Simulation summary

ZrO2 (zirconium oxide) [#137], Ir on the Zr site | r²SCAN (remark: the spin is unsure) | Ir site-projected magnetic moment inside the PAW augmentation sphere, defect charge +7: 0.95 μB | Ir site-projected magnetic moment inside the PAW augmentation sphere, defect charge +5: 0.92 μB | Ir site-projected magnetic moment inside the PAW augmentation sphere, defect charge +2: 1.61 μB | Ir site-projected magnetic moment inside the PAW augmentation sphere, defect charge 0: 0.72 μB